{"compound": "gaseous C14H29BN2 (SMILES C#CB(N(C(C)C)C(C)C)N(C(C)C)C(C)C)", "system": "from the crystal with space group Pbca, 8 formula units per primitive cell", "method": "rev-vdW-DF2", "dipole moment μ [D]": 1.31, "average B-C bond distance [Å]": 1.552, "average B-N bond distance [Å]": 1.442}
{"compound": "gaseous Si(CH3)2(N(CH3)2)(Si(OH)3)", "method": "ωB97X-D3(BJ)", "dipole moment μ [D]": 1.67}
{"compound": "gaseous Sc(Me-amd)2(OOH)", "system": "Me-amd: N,N'-dimethylacetamidinate", "method": "ωB97X-D3(BJ)", "dipole moment μ [D]": 3.80}
{"compound": "gaseous B(CH2CH3)2(CH3)", "method": "ωB97X-D3(BJ)", "dipole moment μ [D]": 0.02}
{"compound": "gaseous MoO(OH)(SH)Br2", "method": "ωB97X-D3(BJ)", "dipole moment μ [D]": 1.98}
{"compound": "gaseous NbCl5(NCMe)", "system": "name: (acetonitrile)pentachloroniobium", "method": "ωB97M-V without VV10//ωB97X-D3(BJ)", "μ [D]": 7.39}
{"compound": "gaseous B(OCH3)3", "method": "ωB97X-D3(BJ)", "dipole moment μ [D]": 0.00}
{"compound": "gaseous Ti2(hmds)2(C3H9NSi)2(NMe2)2 (C3H9NSi has SMILES C[Si](C)(C)[N-2])", "system": "from the crystal with space group C2/c, 2 formula units per primitive cell", "method": "rev-vdW-DF2", "dipole moment μ [D]": 0.00, "average Ti-N bond distance [Å]": 1.939, "mean Ti···Ti distance of bridged pairs [Å]": 2.829}
{"compound": "gaseous MoO(CH3N(CH3)NH)F3", "method": "ωB97X-D3(BJ)", "dipole moment μ [D]": 8.07}
{"compound": "gaseous SiH2Br2", "method": "ωB97X-D3(BJ)", "dipole moment μ [D]": 1.16}
{"compound": "gaseous NiCpBr", "method": "ωB97X-D3(BJ)", "dipole moment μ [D]": 4.11}
{"compound": "gaseous Nb(CH3N(CH3)NH)Br4", "method": "ωB97X-D3(BJ)", "dipole moment μ [D]": 7.62}